Calculated properties

At the DD-PBE0 on r²SCAN geometries level, an extra Co atom in amorphous GeSe2 (mean over cells' lowest sites) (remark: not checked against measurements; a learned potential made the glass; the guest binds to a flaw of the glass in some cells) shows a transition level above valence band (+2/0) of 0.49 eV. At the PBEsol (partly with r²SCAN force constants) + T-matrix and Boltzmann transport level, Sr on C's site in 3C-SiC (F-43m) (charge +4, no free-carrier scattering, 1e20 defects/cm³) (remark: the same calculation in r2SCAN missed its lab check on dopants that give free carriers; the defect's scattering is probably a little low; from a small supercell, whose images affect the defect strongly; rough, as an atom is too loosely held to be harmonic) shows a lattice thermal conductivity at 300 K (with only the defect's force-constant change) of 161 W/(m K).